Formula, System, Method, Remark, Result
"unsaturated bond on a Ge atom bonded to three other Ge atoms, close to the interface of Al2O3 on Ge(001)", "0.6 Å into the Ge from interface 2, the lower (001) face of Ge against Al2O3, total charge 0, reaction: Ge-H → bare Ge + H in a nearby bond", r²SCAN, one path at one site in one model; not checked against measurements, forward reaction barrier 1.94 eV; barrier height for the reverse reaction 0.71 eV; ΔE_rxn 1.23 eV
missing O atom near the interface of a HfO2 film on Si(001), "2.7 Å into the amorphous HfO2 from interface 1, the upper (001) face of Si against HfO2, total charge +2, reaction: H in the O vacancy + H on a nearby anion → the vacancy + H2", HISS, one path at one site in one model; not checked against measurements, forward reaction barrier 1.08 eV
a regular Si-O bond near the interface of amorphous SiO2 on β-Ga2O3(-201), "1.7 Å into the amorphous SiO2 from interface 1, total charge 0, reaction: Si-O + a free H atom → Si• + H-O", LC-ωPBE, "one path at one site in one model; the bonds that change differ from those named; an end point may not be fully relaxed; a higher saddle may be missing; more than one step, with one saddle converged; the path dips below its start; the reactants have a lower arrangement; not checked against measurements", forward reaction barrier 1.04 eV
unbroken Hf-O bond near the interface between amorphous HfO2 and a single MoS2 layer, "2.1 Å into the amorphous HfO2 from interface 1, total charge 0, reaction: Hf-O + HF → Hf-F + H-O", HSE06+D3(BJ), "one path at one site in one model; the start was held apart, and is no minimum; a doubtful saddle; no saddle lies above both ends; not checked against measurements", forward reaction barrier 0.00 eV
threefold-coordinated Si atom (O_3≡Si•) near the interface of SiO2 on polar 4H-SiC faces, "4.6 Å into the amorphous SiO2 from interface 1, the Si face, (0001), of 4H-SiC against SiO2, total charge 0, reaction: Si• + H2S → Si-SH + H", HISS, one path at one site in one model; an end point may not be fully relaxed; the path dips below its start; not checked against measurements, forward reaction barrier 0.35 eV; ΔE_rxn 0.19 eV
a Si dangling bond (backed by two Si and one O) near the interface of HfSiO4 on Si(001), "0.7 Å into the Si from interface 1, the upper (001) face of Si against HfSiO4, total charge 0, reaction: Si• + HF → Si-F + H", LC-ωPBE, "one path at one site in one model; the released atom ends up bonded, not free; not checked against measurements", forward reaction barrier 1.38 eV; barrier height for the reverse reaction 2.26 eV; ΔE_rxn -0.88 eV
SiO2 on Si(001) (model 3), "Si dangling bond (backed by three Si, a centre of the Pb family) near the interface, 0.9 Å into the Si from interface 1, total charge 0, reaction: Si-F → bare Si + F in a nearby bond", RPBE, "one path at one site in one model; more than one step, with one saddle converged; a lower spin state wasn't relaxed; not checked against measurements", forward reaction barrier 3.01 eV; barrier height for the reverse reaction 1.16 eV
an O vacancy near the interface of monoclinic HfO2(001) on amorphous SiO2, "0.5 Å into the monoclinic HfO2 from interface 2, total charge 0, reaction: the O vacancy + H2 → 2 H on its cations", HISS, one path at one site in one model; the start is hardly a minimum; not checked against measurements, forward reaction barrier 0.04 eV; ΔE_rxn -2.55 eV
ordinary O atom close to the interface between Si4O5N2 and the underlying Si(001), "0.5 Å into the amorphous Si4O5N2 from interface 2, total charge +1, reaction: H in a bond of the channel → H on the interface's O", HSE, one path at one site in one model; not checked against measurements, forward reaction barrier 1.54 eV; barrier height for the reverse reaction 1.08 eV; ΔE_rxn 0.46 eV
O-vacancy defect near the interface of an amorphous Al2O3 film on amorphous SiO2, "0.5 Å into the amorphous SiO2 from interface 1, total charge 0, reaction: the O vacancy + H2 → 2 H on its cations", r²SCAN+rVV10, one path at one site in one model; not checked against measurements, forward reaction barrier 2.39 eV; barrier height for the reverse reaction 2.73 eV; ΔE_rxn -0.35 eV
a Ge dangling bond (backed by two Si and one Ge) near the interface of SiO2 on relaxed Si0.5Ge0.5(001), "0.9 Å into the Si0.5Ge0.5 from interface 1, total charge 0, reaction: Ge-H + HF → Ge-F + H2", HSE, one path at one site in one model; not checked against measurements, forward reaction barrier 1.90 eV; barrier height for the reverse reaction 0.98 eV; ΔE_rxn 0.92 eV
"As dangling bond (back-bonds to one As, one Ga and one In) near Al2O3 on In0.5Ga0.5As(001) with an As-terminated surface", "1.4 Å into the In0.5Ga0.5As from interface 2, the lower As-terminated (001) face of In0.5Ga0.5As against Al2O3, total charge 0, reaction: As-H → H in one of that atom's back bonds", RPBE, one path at one site in one model; the bonds that change differ from those named; the reactants have a lower arrangement; not checked against measurements, forward reaction barrier 0.44 eV; ΔE_rxn -0.78 eV
dangling bond on an As atom back-bonded to two Ga atoms close to the As-terminated GaAs(001)/Al2O3 interface, "0.7 Å into the GaAs from interface 1, the upper As-terminated (001) face of GaAs against Al2O3, total charge 0, reaction: among the atoms of As• + NH3, a step that breaks As-As, Al-N and N-H and forms As-N, As-H and Al-N", r²SCAN+rVV10, one path at one site in one model; a more direct path may be much lower; not checked against measurements, forward reaction barrier 2.57 eV; barrier height for the reverse reaction 1.81 eV
ordinary Si–O bond near the interface between the SiO2 film and the polar surfaces of Al0.25Ga0.75N, "1.6 Å into the amorphous SiO2 from interface 1, the metal face, (0001), of Al0.25Ga0.75N against SiO2, total charge 0, reaction: Si-O + H2O → Si-OH + H-O", HSE, one path at one site in one model; the molecule starts bonded to another atom; may include a change elsewhere in the stack; not checked against measurements, forward reaction barrier 1.95 eV; ΔE_rxn -1.12 eV
an O vacancy near the interface of Al2O3 on Al0.25Ga0.75N(0001), "1.1 Å into the amorphous Al2O3 from interface 1, the Ga face, (0001), of Al0.25Ga0.75N against Al2O3, total charge 0, reaction: the O vacancy + H2 → 2 H on its cations", r²SCAN, "one path at one site in one model; the start was held apart, and is no minimum; a doubtful saddle; no saddle lies above both ends; not checked against measurements", forward reaction barrier 0.00 eV
a Ge dangling bond (backed by three Ge) near the interface of GeO2 on Ge(001), "0.9 Å into the Ge from interface 1, total charge 0, reaction: Ge-Cl + H2O → Ge-OH + HCl", RPBE, one path at one site in one model; not checked against measurements, forward reaction barrier 0.83 eV